{"formula": "Pt2Al3", "sg": "P-3m1", "case": "free-standing 0.65 nm diameter [10-10] nanowire, 15 atoms per repeat, as Al9Pt6", "xc": "r²SCAN", "remark": "not checked against measurements; partly reconstructed from the ideal cut", "excess energy with respect to bulk at 0 K [eV per atom]": 1.082, "excess energy normalized by the nominal surface area at 0 K [J m-2]": 1.76}
{"formula": "Ta₂Si", "sg": "No. 140", "case": "freestanding 1.03-nm-thick (100)-oriented thin film, 10-atomic-layer slab with two Si-terminated surfaces", "xc": "r²SCAN", "remark": "not checked against measurements", "per-atom excess energy E_exc vs. bulk (0 K, extra atoms vs. diamond Si) [eV per atom]": 0.432, "nominal-area surface energy γ (0 K, excess atoms at the chemical potential of bulk Si in the diamond structure) [J m-2]": 2.22}
{"formula": "ScAl₂", "sg": "No. 227", "case": "free-standing [110] NW (diameter 0.8 nm), 15-atom Al₁₀Sc₅ repeat unit", "xc": "PBEsol on rescaled r2SCAN geometries", "remark": "not checked against measurements", "excess energy with respect to bulk at 0 K [eV per atom]": 0.947, "excess energy normalized by the nominal surface area at 0 K [J m-2]": 1.70}